Formula, Symmetry, System, Method, Surface energy σ [J/m^2]
Zr2C, P-3m1, (01-13) slab, r2SCAN meta-GGA, 1.75
MnPt, Pnma, (001) slab, r2SCAN meta-GGA, 1.89
Ac3Ni4Rh2B6C3, I4/mmm, "(112) surface, no spin", r2SCAN meta-GGA, 1.30
ordered Ta0.8Nb0.2Re, R-3m, (10-11) slab, r2SCAN meta-GGA, 3.75
AlSF, P-6m2, (11-22) surface, r2SCAN meta-GGA, 0.18
MgZn2Be3S6, Pna2_1, (010) slab, r2SCAN meta-GGA, 0.53
RhIrSb, Pnma, (013) slab, r2SCAN meta-GGA, 1.19
CoAu7Bi6Sb10, R-3, "(10-11) surface, no spin", r2SCAN meta-GGA, 0.57
LuCuThS4, P4_122, (110) slab, r2SCAN meta-GGA, 0.54
Hf2Hg, P6_3/mmc, (0001) slab, r2SCAN meta-GGA, 1.27
Sc6WN8, Fm-3m, (210) surface, r2SCAN meta-GGA, 1.87
Ca3Pt2, C2/m, (20-3) slab, r2SCAN meta-GGA, 0.59